- (11-20)-oriented Al$_2$PAs surface in R3m, No. 160, 9.9 Å film: HSE06@PBE calculated bandgap 1.5 eV